Calculated properties

- rutile TiO2 (P42/mnm), Cu on Ti's site: HSE (remark: this method missed its lab check on levels) emission width at 300 K (electron capture at charge -1) 0.64 eV
- hydroxylated wz-ZnO(0001) with 5.6 bridging OH per nm², reaction O-H* + GaMe3 → O-GaMe2* + CH4 (first ligand exchange), 1.08 nm² cell: RPBE//r²SCAN+rVV10 (remark: r2SCAN+rVV10 missed its lab check on barriers; a more strongly bound state lies off this path; the polar slab has an unscreened field) activation barrier (from the adsorbed state) 0.74 eV
- Ni2Ta9S6 (P-62m, No. 189), r2SCAN structure: PBEsol + Boltzmann transport with a constant mean free path (remark: the same calculation in r2SCAN missed its lab check; so anisotropic that a polycrystal's value can lie far from the mean) ordinary weak-field Hall coefficient at 295 K (negative if electron-like) (field along a) -1.39 ×10⁻¹⁰ m³/C, ordinary weak-field Hall coefficient at 295 K (negative if electron-like) (field along c) 19.3 ×10⁻¹⁰ m³/C, ordinary weak-field Hall coefficient at 295 K (negative if electron-like) (averaged over directions) 5.51 ×10⁻¹⁰ m³/C
- amorphous InGaZnO4, Ga atom (bonded to 4 O; 3.50 Å from the defect) at an O vacancy (charge 0; the missing O was bonded to 3 In and 1 Ga; nearest metals In at 1.5 Å, In at 2.1 Å, Ga at 2.5 Å, In at 2.8 Å and Ga at 3.5 Å): HSE06 on r²SCAN geometries (remark: such values missed their lab check; a learned potential made the glass) quadrupole coupling C_Q of ⁷¹Ga -8.9 MHz